breaking of the Hf-O bond of Hf(OSiH3)2(OH)-OSiH3 by water in aqueous solution (a model cluster for hafnium silicate), hydrolysis in pure water, 3 additional explicit water molecules
functional: LC-ωPBE-D3(BJ)/SMD//B3LYP-D4
remark: this method missed its lab check; the change with temperature is unreliable; the metal has fewer neighbors than in many solids, so may react far more easily than its film; the metal may hold too few waters; ωB97M-V's barriers on metals are below measured ones; forms with a further bridge, which can be much lower, were left out
log10 of the Eyring rate per bond in s⁻¹ (80 °C, in pure water): 4.4
log10 of the Eyring rate per bond in s⁻¹ (160 °C, in pure water): 5.8

fourth transition state in the aqueous cleavage of the Si-Si bond of SiF3-SiH(SiH3)2 (a cluster model of silicon) by OH⁻, 3 further explicit waters, etchant at 1 mol/L, associative path; at this point: H transfer
functional: B3LYP-D4/C-PCM
Si-Si distance (bond to the leaving group): 4.682 Å
magnitude of the imaginary frequency: 646 cm-1